Calculated properties

CuZnS2 in P3m1, neutral Zn-on-Cu antisite, under +2% of biaxial strain in the (0001) plane, 36-atom cell, from the pure elements by PET-MAD-S 1.6 (machine-learned potential) -> formation energy -1.4 eV
CdZn₅S₆ in P3m1, v_S⁰ center (site 6 of 6), 36-atom cell, from the pure elements by PET-OMat-S+D3(BJ) (machine-learned potential) -> formation energy 4.0 eV